HSE06 predicts that Hf2MnSe3S3 (No. 8) (keeping the Ti2MnSe3S3 lattice) has a computed band gap of 0.00 eV. BEEF-vdW predicts that LaCuO3 (No. 167) has a computed band gap of 0.00 eV. r2SCAN0 gives BaNaBiS3 (No. 11) a computed band gap of 2.82 eV. HSE06 gives Fe3Co3Pt2 (No. 69) (-2.25% (010) biaxial strain, out-of-plane dimension fixed) a computed band gap of 0.00 eV. PBEsol gives Zr2Cr2AlC3 (No. 194) (keeping the Ti2Cr2AlC3 lattice) a computed band gap of 0.00 eV. LDA gives Cu5Ni3 (No. 65) a computed band gap of 0.00 eV. PBEsol+DMFT gives LuVNO (No. 123) (+3% equibiaxial strain in (001)) a computed band gap of 1.29 eV. HSE06 gives Cd3GeO (Pm-3m) a computed band gap of 0.00 eV. SCAN0 predicts that Al2GeSe (No. 122) (pressure: 4 GPa) has a computed band gap of 2.53 eV. LDA gives Mn5Au (No. 65) a computed band gap of 0.00 eV. r2SCAN gives PtZn3 (No. 139) a computed band gap of 0.00 eV. TM gives C14H8Fe2N6O4S4 (No. 2) (pressure: 2 GPa) a computed band gap of 1.26 eV. r2SCAN+D3(BJ) predicts that GeBr3 (No. 148) has a computed band gap of 3.07 eV. PBEsol predicts that LuCo3CuC (No. 191) (ε_[0001] = -0.8%, uniaxial) has a computed band gap of 0.00 eV. GLLB-SC gives Hf4ZrTiN4O6 (No. 8) a computed band gap of 3.82 eV. PBEsol+U predicts that Hg3ZnTe4 (No. 38) has a computed band gap of 0.00 eV.